According to HSE, an O vacancy with 2 added Cl near the a-SiO$_{2}$/a-InGaZnO$_{4}$ interface (model 2) (1.2 Å from interface 1 on the amorphous InGaZnO$_{4}$ side) (remark: one site in one model; includes a wider rearrangement of the stack; not checked against measurements) has a binding energy of 2 Cl relative to free atoms (positive = bound), in charge state +1 before and after of 4.02 eV and a binding energy of 2 Cl relative to free atoms (positive = bound), in charge state 0 before and after of 5.51 eV.